r2SCAN predicts that Co₁₂Gd₂P₇ [P-6] has a worst-axis ρ_0λ of 51.5 ×10⁻¹⁶ Ω m² and a transport spin polarization P_t of 68 %.
r2SCAN gives ErGeMn [Pnma] a worst-axis ρ_0λ of 32.2 ×10⁻¹⁶ Ω m².
r2SCAN gives Au₂Nb₂Ta₃ [P-1] a worst-axis ρ_0λ of 15.9 ×10⁻¹⁶ Ω m².
r2SCAN gives CrMo₂W₆ [Fmmm] a worst-axis ρ_0λ of 10.1 ×10⁻¹⁶ Ω m².